Calculated properties

gaseous RuI(CO)3, name: tricarbonyliodoruthenium
functional: B2GP-PLYP-D3(BJ)//ωB97X-D3(BJ)
remark: not checked against measurements
first vertical ionization energy: 8.50 eV
adiabatic ionization energy (AIE): 7.78 eV
electron affinity (adiabatic): 3.29 eV

gaseous B(vinyl)Cl2, name: dichloro(vinyl)borane
functional: B2GP-PLYP-D3(BJ)//ωB97X-D3(BJ)
remark: not checked against measurements
first vertical ionization energy: 10.77 eV
adiabatic ionization energy (AIE): 10.19 eV
vertical EA: 0.28 eV
electron affinity (adiabatic): 0.62 eV
vertical detachment energy of the anion: 0.80 eV

gaseous InMe2(NMe2), name: (dimethylamido)dimethylindium
functional: r²SCAN-D4//ωB97X-D3(BJ)
remark: not checked against measurements
first vertical ionization energy: 7.27 eV
adiabatic ionization energy (AIE): 6.75 eV
electron affinity (adiabatic): 0.44 eV
vertical detachment energy of the anion: 1.06 eV

gaseous SiHMe, name: hydrido(methyl)silicon
functional: PBE0-D3(BJ)//ωB97X-D3(BJ)
remark: not checked against measurements
first vertical ionization energy: 8.57 eV
adiabatic ionization energy (AIE): 8.16 eV
vertical EA: 0.76 eV
vertical detachment energy of the anion: 0.88 eV

gaseous MoBr(CO), name: bromo(carbonyl)molybdenum
functional: r²SCAN-D4//ωB97X-D3(BJ)
remark: not checked against measurements
first vertical ionization energy: 8.54 eV
adiabatic ionization energy (AIE): 8.08 eV
vertical EA: 1.23 eV
electron affinity (adiabatic): 1.57 eV
vertical detachment energy of the anion: 1.83 eV

gaseous SiF4(NH3), name: amminetetrafluorosilicon
functional: ωB97M-V//ωB97X-D3(BJ)
remark: not checked against measurements; unsure, as CCSD(T) disagrees
first vertical ionization energy: 12.97 eV

gaseous BiI3, name: bismuth triiodide
functional: PBE0-D3(BJ)//ωB97X-D3(BJ)
remark: not checked against measurements
first vertical ionization energy: 8.88 eV
adiabatic IE with rearrangement upon ionization: 8.70 eV
electron affinity (adiabatic): 2.57 eV

gaseous BiH, name: bismuth monohydride
functional: PBE0-D3(BJ)//ωB97X-D3(BJ)
remark: not checked against measurements
first vertical ionization energy: 8.13 eV
vertical EA: 1.22 eV
electron affinity (adiabatic): 1.24 eV
vertical detachment energy of the anion: 1.23 eV

gaseous VS, name: vanadium monosulfide
functional: B2GP-PLYP-D3(BJ)//ωB97X-D3(BJ)
remark: not checked against measurements
first vertical ionization energy: 7.65 eV
adiabatic ionization energy (AIE): 7.56 eV
vertical EA: 1.15 eV

gaseous CH2Cl, name: chloromethyl radical
functional: PBE0-D3(BJ)//ωB97X-D3(BJ)
remark: not checked against measurements
first vertical ionization energy: 8.98 eV
vertical EA: -0.10 eV
vertical detachment energy of the anion: 1.43 eV

gaseous Re(OMe), name: methoxorhenium
functional: PBE0-D3(BJ)//ωB97X-D3(BJ)
remark: not checked against measurements
first vertical ionization energy: 7.10 eV
adiabatic ionization energy (AIE): 7.05 eV
vertical EA: 0.67 eV
electron affinity (adiabatic): 0.91 eV
vertical detachment energy of the anion: 1.11 eV

gaseous RuF(CO)3, name: tricarbonylfluororuthenium
functional: ωB97M-V//ωB97X-D3(BJ)
remark: not checked against measurements
first vertical ionization energy: 9.16 eV
adiabatic ionization energy (AIE): 8.07 eV
vertical EA: 2.15 eV
vertical detachment energy of the anion: 3.36 eV

gaseous Zr(OiPr)4, name: tetraisopropoxozirconium
functional: r²SCAN-D4//ωB97X-D3(BJ)
remark: not checked against measurements
first vertical ionization energy: 8.20 eV
adiabatic ionization energy (AIE): 8.25 eV

gaseous VCp2, name: bis(cyclopentadienyl)vanadium
functional: B2GP-PLYP-D3(BJ)//ωB97X-D3(BJ)
first vertical ionization energy: 6.57 eV

gaseous SiH3CH2SiH2Me, name: 1,3-disilabutane
functional: CCSD(T)//ωB97X-D3(BJ)
first vertical ionization energy: 10.81 eV
adiabatic ionization energy (AIE): 9.72 eV

gaseous BH2(CF3), name: (trifluoromethyl)borane
functional: CCSD(T)//ωB97X-D3(BJ)
first vertical ionization energy: 13.17 eV
adiabatic ionization energy (AIE): 11.69 eV

gaseous OtBu, name: tert-butoxyl radical
functional: CCSD(T)//ωB97X-D3(BJ)
remark: not checked against measurements
first vertical ionization energy: 9.89 eV
adiabatic IE with rearrangement upon ionization: 5.92 eV
vertical EA: 1.65 eV
vertical detachment energy of the anion: 2.03 eV

gaseous MoI2, name: molybdenum diiodide
functional: r²SCAN-D4//ωB97X-D3(BJ)
remark: not checked against measurements
first vertical ionization energy: 7.96 eV
adiabatic ionization energy (AIE): 7.99 eV
electron affinity (adiabatic): 2.79 eV

gaseous NiH2, name: nickel dihydride
functional: ωB97M-V//ωB97X-D3(BJ)
remark: not checked against measurements; a ground state's spin is unsure; spin-contaminated
first vertical ionization energy: 9.94 eV

gaseous CrO2H(OiPr), name: hydrido(isopropoxo)dioxochromium
functional: ωB97M-V//ωB97X-D3(BJ)
remark: not checked against measurements; the double hybrid and the other functionals disagree
first vertical ionization energy: 11.16 eV
adiabatic IE with rearrangement upon ionization: 7.28 eV
vertical EA: 2.16 eV
electron affinity (adiabatic): 2.80 eV
vertical detachment energy of the anion: 3.41 eV

gaseous Al(OiPr)2, name: diisopropoxoaluminium
functional: B2GP-PLYP-D3(BJ)//ωB97X-D3(BJ)
remark: not checked against measurements
first vertical ionization energy: 7.76 eV
adiabatic IE with rearrangement upon ionization: 6.50 eV
vertical EA: 0.97 eV
electron affinity (adiabatic): 1.46 eV
vertical detachment energy of the anion: 1.87 eV

gaseous SnF2(OH)2, name: difluorodihydroxotin
functional: CCSD(T)//ωB97X-D3(BJ)
remark: not checked against measurements
first vertical ionization energy: 12.85 eV
adiabatic ionization energy (AIE): 11.81 eV
vertical EA: 0.72 eV
electron affinity (adiabatic): 1.63 eV
vertical detachment energy of the anion: 3.46 eV

gaseous Hguan, name: N,N'-diisopropyl-N'',N''-dimethylguanidine
functional: r²SCAN-D4//ωB97X-D3(BJ)
remark: this method's mean absolute error is over its lab check's limit
first vertical ionization energy: 7.58 eV

gaseous Rh(CO)(PH3), name: carbonyl(phosphine)rhodium
functional: PBE0-D3(BJ)//ωB97X-D3(BJ)
remark: not checked against measurements
first vertical ionization energy: 7.21 eV
vertical EA: 0.92 eV
electron affinity (adiabatic): 1.34 eV
vertical detachment energy of the anion: 1.70 eV